First-principles data

Q: What does MEAM (force field) give for the (10-10) surface of CoV (P63/mmc) (4.1 Å film)?
A: The specific surface energy is 2.37 J/m2.